First-principles data

DFT-r2SCAN gives CdPt2Fe (space group #123) a cell volume per atom of 15.5 Å³ per atom.
DFT-HSE06 predicts that Ti2Cr2LaCa3O12 (space group #1) has a maximum absolute site-projected moment within Cr spheres of 2.36 μ_B.
r2SCAN shifted to the HSE06 gap predicts that beta-Dy2B4O9 has an index of refraction at 589 nm along a principal axis tilted 49° from b of 1.79, a n(589 nm) at 23° from the a axis of 1.82 and a refractive index at 589 nm at 19° to the c axis of 1.83.
DFT-r2SCAN predicts that Cs2IrAgH6 (space group P-3m1) has an electric field gradient (EFG) Vzz at cesium nuclei of 8.44 ×10²¹ V/m², an electric field gradient asymmetry η at the cesium nucleus of 0.00, a Cs quadrupolar coupling constant CQ (absolute value) of 0.700 MHz, a maximum cesium nuclear quadrupole resonance (NQR) frequency of 0.150 MHz, an electric field gradient (EFG) Vzz at silver nuclei of -22.9 ×10²¹ V/m² and an electric field gradient asymmetry η at the silver nucleus of 0.00.